Simulation summary

We ran r2SCAN meta-GGA on the (001) surface of VW (space group Imma, no. 74) (d_slab = 8.7 Å) and found that its D(E) averaged from about 0.2 eV below to about 0.2 eV above EF is 0.849 states/eV per atom. When the (110) surface of Cs2NaTiCl6 (space group Fm-3m) (14.6 Å film) is calculated with vdW-DF2, the D(E) averaged from about 0.2 eV below to about 0.2 eV above EF is 0.671 states/eV per atom, the spin polarisation of the electronic states near the Fermi level is 100 % and the largest on-site spin moment is 0.926 Bohr magnetons. We ran r2SCAN meta-GGA on the (101̄0) surface of 211 MAX phase Hf₂AlC (d_slab = 5.6 Å) and found that its D(E) averaged from about 0.2 eV below to about 0.2 eV above EF is 0.725 states/eV per atom. When CaNiIn₂ (space group Cmcm, no. 63) is calculated with AM05, the D(E) averaged from about 0.2 eV below to about 0.2 eV above EF is 0.466 states/eV per atom. When the (010) surface of YPdGe₂ (space group P2₁/m, no. 11) (d_slab = 8.5 Å) is calculated with DFT (PBEsol), the D(E) averaged from about 0.2 eV below to about 0.2 eV above EF is 0.480 states/eV per atom. When the (001) surface of fcc Al (d_slab = 8.0 Å) is calculated with r2SCAN meta-GGA (remark: doubtful: the k-mesh, or the interpolation on it, may be too coarse), the D(E) averaged from about 0.2 eV below to about 0.2 eV above EF is 0.371 states/eV per atom. When the (110) surface of Y₄AgZn (space group P4/mmm, no. 123) (d_slab = 10.0 Å) is calculated with HSE06 hybrid DFT, the D(E) averaged from about 0.2 eV below to about 0.2 eV above EF is 0.908 states/eV per atom. When the (001) surface of Ca₃Mg₂In₂ (space group Immm, no. 71) (d_slab = 10.5 Å) is calculated with HSE06 hybrid DFT, the D(E) averaged from about 0.2 eV below to about 0.2 eV above EF is 0.476 states/eV per atom. When the (100) surface of La₂Pd₂Sn (space group P4/mbm, no. 127) (d_slab = 15.6 Å) is calculated with HSE06 hybrid DFT, the D(E) averaged from about 0.2 eV below to about 0.2 eV above EF is 0.472 states/eV per atom. When CaInF₆ (space group Fm3̄m, no. 225) is calculated with DFT-LDA, the D(E) averaged from about 0.2 eV below to about 0.2 eV above EF is 1.604 states/eV per atom. When the (101̄1) surface of Pt₂Ag₃ (space group R3̄m, no. 166) (d_slab = 9.6 Å) is calculated with r²SCAN+SOC, the D(E) averaged from about 0.2 eV below to about 0.2 eV above EF is 0.502 states/eV per atom. We ran DFT (PBEsol) on the (101) surface of Tl₂WBr₆ (space group I4/m, no. 87) (d_slab = 5.9 Å) and found that its D(E) averaged from about 0.2 eV below to about 0.2 eV above EF is 1.137 states/eV per atom. We ran HISS on Pd₅Au₂Zn₂ (space group C2/m, no. 12) and found that its D(E) averaged from about 0.2 eV below to about 0.2 eV above EF is 0.244 states/eV per atom. We ran DFT (PBEsol) on TaPt₈ (space group I4/mmm, no. 139) and found that its D(E) averaged from about 0.2 eV below to about 0.2 eV above EF is 0.855 states/eV per atom, its VRH shear modulus G is 99.53 GPa, its Young's modulus (Voigt–Reuss–Hill average) is 267.7 GPa, its second-order elastic constant C11 is 422.0 GPa, its second-order elastic constant C12 is 194.6 GPa and its second-order elastic constant C13 is 242.2 GPa. We ran DFT-LDA on the (11-20) surface of MoAs (space group P-6m2) (8.3 Å film) and found that its D(E) averaged from about 0.2 eV below to about 0.2 eV above EF is 0.863 states/eV per atom. When Pt₂ZnSi₂ (space group C2/m, no. 12) is calculated with r2SCAN meta-GGA, the D(E) averaged from about 0.2 eV below to about 0.2 eV above EF is 0.263 states/eV per atom. We ran DFT (PBEsol) on the (010) surface of Sc₃RhCo₂Ge₃ (space group Amm2, no. 38) (d_slab = 16.6 Å) and found that its D(E) averaged from about 0.2 eV below to about 0.2 eV above EF is 0.718 states/eV per atom. When the (101) surface of U₂N₂Te (space group I4/mmm, no. 139) (d_slab = 7.3 Å) is calculated with r2SCAN meta-GGA, the D(E) averaged from about 0.2 eV below to about 0.2 eV above EF is 0.540 states/eV per atom, the spin polarisation of the electronic states near the Fermi level is 100 % and the largest on-site spin moment is 1.706 Bohr magnetons. When a (001) film of MgTaGe (about 14 Å thick (on the ordered crystal's own axes), with In for the outermost Mg) is calculated with optB88-vdW, the D(E) averaged from about 0.2 eV below to about 0.2 eV above EF is 0.564 states/eV per atom. We ran r²SCAN+rVV10 on the (110) surface of FeZn (space group P4/mmm, no. 123) (d_slab = 8.9 Å) and found that its D(E) averaged from about 0.2 eV below to about 0.2 eV above EF is 0.612 states/eV per atom, its spin polarisation of the electronic states near the Fermi level is -44.57 % and its largest on-site spin moment is 2.976 Bohr magnetons. We ran HSE06 hybrid DFT on CuInO3 (space group R3m) and found that its D(E) averaged from about 0.2 eV below to about 0.2 eV above EF is 0.068 states/eV per atom. We ran r2SCAN meta-GGA on the (001) surface of HfTiAuN (space group Cmcm) (4.3 Å film) and found that its D(E) averaged from about 0.2 eV below to about 0.2 eV above EF is 0.806 states/eV per atom. When Ta₂CrS₅Se (space group Cm, no. 8) is calculated with DFT-LDA, the D(E) averaged from about 0.2 eV below to about 0.2 eV above EF is 0.636 states/eV per atom, the spin polarisation of the electronic states near the Fermi level is -47.39 % and the largest on-site spin moment is 1.455 Bohr magnetons. When the (10-10) surface of Ni6Zn2Ge (space group P-62m) (5.9 Å film) is calculated with HSE06 hybrid DFT, the D(E) averaged from about 0.2 eV below to about 0.2 eV above EF is 0.476 states/eV per atom. When the (110) surface of Ti₃Cu₂ (space group I4/mmm, no. 139) (d_slab = 8.7 Å) is calculated with DFT (PBEsol), the D(E) averaged from about 0.2 eV below to about 0.2 eV above EF is 1.018 states/eV per atom. When the (112̄0) surface of MnCo₃ (space group P6̄m2, no. 187) (d_slab = 3.7 Å) is calculated with HSE06 hybrid DFT, the D(E) averaged from about 0.2 eV below to about 0.2 eV above EF is 0.207 states/eV per atom and the spin polarisation of the electronic states near the Fermi level is 24.49 %. We ran r2SCAN meta-GGA on W₂Co₃Ni₃ (space group R32, no. 155) and found that its D(E) averaged from about 0.2 eV below to about 0.2 eV above EF is 0.650 states/eV per atom. When MgYbGa4 (space group P-6m2) is calculated with HSE06 hybrid DFT, the D(E) averaged from about 0.2 eV below to about 0.2 eV above EF is 0.165 states/eV per atom. When the (101) surface of Ti4RhCo (space group P4/mmm) (11.4 Å film) is calculated with DFT-LDA, the D(E) averaged from about 0.2 eV below to about 0.2 eV above EF is 0.979 states/eV per atom and the largest on-site spin moment is 0.002 Bohr magnetons. We ran WC on the (110) surface of Ba₂Ca₃Ag₂ (space group C2/m, no. 12) (d_slab = 8.4 Å) and found that its D(E) averaged from about 0.2 eV below to about 0.2 eV above EF is 0.987 states/eV per atom. When PrCu₂Ge₂ (space group I4/mmm, no. 139) is calculated with DFT (PBEsol), the D(E) averaged from about 0.2 eV below to about 0.2 eV above EF is 1.947 states/eV per atom, the spin polarisation of the electronic states near the Fermi level is 85.68 % and the largest on-site spin moment is 1.913 Bohr magnetons. Measurements on PrCu2Ge2 (I4/mmm) find an ordered moment of 2.53 μB (for Pr). When the (100) surface of rammelsbergite (NiAs2) (space group Pnnm) (9.5 Å film) is calculated with r²SCAN+rVV10, the D(E) averaged from about 0.2 eV below to about 0.2 eV above EF is 0.289 states/eV per atom.